{"formula": "PbAl4Sb4S", "sg": "R3m", "xc": "HSE06", "formation energy per atom [eV/atom]": -0.29}
{"formula": "MgPtPdGa", "sg": "Pmmm", "xc": "r2SCAN", "average DOS within approximately ±0.2 eV of the Fermi level [states/eV per atom]": 0.367, "average electron speed at the Fermi level [10⁵ m/s]": 7.280, "direction-averaged Drude plasma frequency [eV]": 7.232, "product of resistivity and electron mean free path, averaged over directions [10⁻¹⁶ Ω m²]": 9.936}